Simulation summary

Cs2MnSnCl6 [P4/mbm] by r2SCAN+rVV10, averaged at 300 K → avg. mh* 0.34 m₀
K2SrCu [P-3m1] by DFT-r2SCAN → formation energy 0.0 eV per atom
Ba2LiMg2N3 [No. 194], gap: HSE06, wavelength: 589, thickness: 50 by DFT-r2SCAN → computed Kane energy at the minimum direct band gap 0.00 eV
LiNa2P [No. 63] by r2SCAN+rVV10 → computed Kane energy at the minimum direct band gap 2.36 eV, computed absorption onset relative to the band gap 0.27 eV